Computed values

## BaZnInGa2 (space group Imm2)
r2SCAN results
plasma frequency: 5.10 eV
rms Fermi velocity: 8.21 ×10⁵ m/s
resistivity times mean free path: 16.3 ×10⁻¹⁶ Ω m²
lowest plasma frequency: 4.06 eV
highest plasma frequency: 5.58 eV
resistivity times mean free path along best axis: 13.9 ×10⁻¹⁶ Ω m²

## orthorhombic Ca2LaS3 (space group Immm, No. 71)
r2SCAN results
width of hyperbolic range: 0.00 eV
mean interband ε2 from 800 to 2500 nm: 1.0

## orthorhombic Pt3Cu (space group Cmmm, No. 65)
r2SCAN results
mean interband ε2 from 800 to 2500 nm: 45

## Zr6Ti12O (space group R-3m)
r2SCAN results
mean Bader charge (Zr): -0.09 e
mean Bader charge (Ti): 0.17 e
mean Bader charge (O): -1.50 e